| Crystal | Space group | Case | Theory | Electron effective mass [m_e] |
|---|---|---|---|---|
| In4TeSeS2 | - | ultrathin sheet | PBEsol | 0.20 |
| tetragonal ordered ZnS0.8Te0.2 | I-4m2 | - | PBEsol | 0.15 |